Task: estimate the r2SCAN result for cubic Se4Tl3V (110) in I-43m, No. 217.
Answer: ionization potential 5.35 eV

Q: What does r2SCAN+rVV10 give for monoclinic Br3GeI3Na2Sn (10-1) in P21/m, No. 11?
A: The ionization potential is 6.10 eV.

Task: estimate the r2SCAN+rVV10 result for tetragonal AuGaTe4Zn2 (102) in I-42m, No. 121.
Answer: ionization potential 5.22 eV

Task: estimate the r2SCAN+rVV10 result for monoclinic CdCs2GeSe4 (001) in C2/c, No. 15.
Answer: ionization potential 4.36 eV

Task: estimate the r2SCAN result for orthorhombic S3SbSc (001) in Pnma, No. 62.
Answer: ionization potential 5.57 eV

Q: What does r2SCAN+rVV10 give for hexagonal Br3Sc (10-10) in P63/mcm, No. 193?
A: The ionization potential is 7.28 eV.

Task: estimate the r2SCAN result for monoclinic BNa3Se3 (11-1) in C2/c, No. 15.
Answer: ionization potential 4.73 eV

Task: estimate the r2SCAN+rVV10 result for hexagonal AsIn4P3 (10-10) in P63mc, No. 186.
Answer: ionization potential 5.24 eV

Q: What does r2SCAN+rVV10 give for the (010) surface of CsPbF3 in Amm2?
A: The ionization potential is 5.57 eV.

Q: What does r2SCAN give for hexagonal BeN2Ta (10-10) in P63mc, No. 186?
A: The ionization potential is 3.89 eV.

Q: What does r2SCAN give for monoclinic HfO8W2 (010) in C2/c, No. 15?
A: The ionization potential is 9.19 eV.

Task: estimate the r2SCAN+rVV10 result for the (10-14) surface of CaAl2Sb2 in R-3m.
Answer: ionization potential 3.56 eV

Q: What does r2SCAN give for cubic Ba2GeHg (111) in Fm-3m, No. 225?
A: The ionization potential is 2.31 eV.

Q: What does r2SCAN give for hexagonal Cd3P3Pr (10-10) in P63/mmc, No. 194 (remark: 4f levels left out)?
A: The ionization potential is 4.46 eV.

Task: estimate the r2SCAN result for monoclinic Cs5F10Nb3O10Ta2 (010) in Pc, No. 7.
Answer: ionization potential 4.22 eV

Task: estimate the r2SCAN+rVV10 result for the (10-10) surface of wurtzite MgTe in P63mc.
Answer: ionization potential 6.08 eV

Q: What does r2SCAN give for triclinic GaGeLaO5 (110) in P-1, No. 2?
A: The ionization potential is 6.61 eV.

Q: What does r2SCAN give for rocksalt LaP (100)?
A: The ionization potential is 3.83 eV.

Q: What does r2SCAN+rVV10 give for monoclinic IrTe3 (100) in P21/c, No. 14?
A: The ionization potential is 4.93 eV.

Q: What does r2SCAN+rVV10 give for monoclinic Bi2O4Sr (10-1) in C2/c, No. 15?
A: The ionization potential is 5.28 eV.

Q: What does r2SCAN+rVV10 give for orthorhombic AsIrS (010) in Pca21, No. 29?
A: The ionization potential is 5.63 eV.

Task: estimate the r2SCAN+rVV10 result for the (0001) surface of BiSiSe3 in R-3.
Answer: ionization potential 5.75 eV

Task: estimate the r2SCAN result for orthorhombic CdHgMg2S4 (010) in Pmn21, No. 31.
Answer: ionization potential 6.56 eV

In experiments on Cu2S4SnZn (I-4), the ionisation energy is 5.28 eV (single crystal, XPS).
Task: estimate the r2SCAN result for orthorhombic Cu2S4SnZn (010) in Pmn21, No. 31.
Answer: ionization potential 5.09 eV

Task: estimate the r2SCAN+rVV10 result for hexagonal H3NdO3 (10-10) (remark: 4f levels left out).
Answer: ionization potential 5.97 eV

Task: estimate the r2SCAN result for orthorhombic AlAsBe4Se4 (110) in Cmc21, No. 36.
Answer: ionization potential 5.96 eV

Task: estimate the r2SCAN result for orthorhombic AcSSe (201) in Pnma, No. 62.
Answer: ionization potential 3.94 eV

Q: What does r2SCAN give for monoclinic AgKO14Si4Ta2 (001) in P21, No. 4?
A: The ionization potential is 5.53 eV.

Task: estimate the r2SCAN result for the (010) surface of Cs2Bi2V2MoO12 in Cc.
Answer: ionization potential 5.93 eV

Task: estimate the r2SCAN result for orthorhombic BeCN2 (110) in Cmc21, No. 36.
Answer: ionization potential 5.91 eV

Q: What does r2SCAN+rVV10 give for monoclinic NaPrSe3Sn (10-1) in C2, No. 5 (remark: 4f levels left out)?
A: The ionization potential is 4.59 eV.

Task: estimate the r2SCAN+rVV10 result for rhombohedral Br6CsTa (11-20) in R-3, No. 148.
Answer: ionization potential 7.00 eV